DFT results

Formula & Symmetry & Case & Theory & Remark & Result \\
\hline
OsAl & Pm$\bar{3}$m, cubic & free-standing wire, 0.99 nm across and running along [110],, 24 atoms per repeat, as Al12Os12, 300 K, current along the wire & PBEsol + non-self-consistent spin-orbit coupling on rescaled r2SCAN geometries & not checked against measurements; partly reconstructed from the ideal cut; very sensitive to the Fermi level & ballistic conductance 1.38 G₀; ballistic conductance normalised to cross-sectional area 0.141 ×10¹⁵ S/m²; specific ballistic conductance (G/A) divided by its bulk value 0.113; conductivity relative to bulk at the same constant relaxation time 0.0281 \\
Os2Al3 & I4/mmm & free-standing 0.63 nm diameter [100] nanowire, 7 atoms per repeat, as Al4Os3, 300 K, current along the wire & r2SCAN meta-GGA & not checked against measurements; magnetic here, unlike the bulk, perhaps spuriously; functionals differ widely on its moments; another spin state competes & ballistic conductance for a Fermi level shift of -0.2 eV 4.70 G₀; ballistic conductance for a Fermi level shift of -0.1 eV 2.67 G₀; ballistic conductance for a Fermi level shift of +0.1 eV 2.16 G₀; ballistic conductance for a Fermi level shift of +0.2 eV 2.63 G₀ \\
Ni2Al3 & P-3m1 & free-standing 1.19 nm diameter [0001] nanowire, 40 atoms per repeat, as Al24Ni16, 300 K, current along the wire & PBEsol on rescaled r2SCAN geometries & not checked against measurements & ballistic conductance 9.21 G₀; ballistic conductance normalised to cross-sectional area 0.644 ×10¹⁵ S/m²; specific ballistic conductance (G/A) divided by its bulk value 1.39; conductivity relative to bulk at the same constant relaxation time 0.869 \\
Al & Fm$\bar{3}$m, cubic & free-standing wire, 2.41 nm across and running along [111],, 199 atoms per repeat, 300 K, current along the wire & RPBE on rescaled r2SCAN geometries & not checked against measurements; the k-mesh may miscount a channel & ballistic conductance 39.1 G₀; ballistic conductance normalised to cross-sectional area 0.639 ×10¹⁵ S/m²; specific ballistic conductance (G/A) divided by its bulk value 0.438; conductivity relative to bulk at the same constant relaxation time 0.268 \\
Pt$_{2}$Si & I4/mmm, tetragonal & free-standing wire, 0.63 nm across and running along [001],, 12 atoms per repeat, as Pt8Si4, 300 K, current along the wire & r2SCAN meta-GGA & not checked against measurements & ballistic conductance for a Fermi level shift of -0.2 eV 1.97 G₀; ballistic conductance for a Fermi level shift of -0.1 eV 1.89 G₀; ballistic conductance for a Fermi level shift of +0.1 eV 2.90 G₀; ballistic conductance for a Fermi level shift of +0.2 eV 2.30 G₀ \\
Mo$_{3}$Si & Pm$\bar{3}$n, cubic & free-standing wire, 0.43 nm across and running along [110],, 7 atoms per repeat, as Mo5Si2, 300 K, current along the wire & r2SCAN meta-GGA & not checked against measurements; magnetic here, unlike the bulk, perhaps spuriously; functionals differ widely on its moments; gapped, so only thermal carriers conduct and the value is very unsure; a lower magnetic state may have been missed & ballistic conductance 0.000 G₀; ballistic conductance normalised to cross-sectional area 0.000 ×10¹⁵ S/m²; specific ballistic conductance (G/A) divided by its bulk value 0.000; conductivity relative to bulk at the same constant relaxation time 0.000 \\
TiSi & Pnma, orthorhombic & free-standing wire, 1.02 nm across and running along [100],, 36 atoms per repeat, as Ti18Si18, 300 K, current along the wire & RPBE on rescaled r2SCAN geometries & not checked against measurements; functionals differ widely on its moments & ballistic conductance for a Fermi level shift of -0.2 eV 2.98 G₀; ballistic conductance for a Fermi level shift of -0.1 eV 2.17 G₀; ballistic conductance for a Fermi level shift of +0.1 eV 1.72 G₀; ballistic conductance for a Fermi level shift of +0.2 eV 2.02 G₀ \\
ScAl & Pm$\bar{3}$m, cubic & free-standing wire, 0.58 nm across and running along [111],, 8 atoms per repeat, as Al4Sc4, 300 K, current along the wire & r2SCAN meta-GGA & not checked against measurements; partly reconstructed from the ideal cut; magnetic here, unlike the bulk, perhaps spuriously & ballistic conductance 1.13 G₀; ballistic conductance normalised to cross-sectional area 0.333 ×10¹⁵ S/m²; specific ballistic conductance (G/A) divided by its bulk value 0.874; conductivity relative to bulk at the same constant relaxation time 0.793; percentage of ballistic conductance carried by majority-spin electrons 56 % \\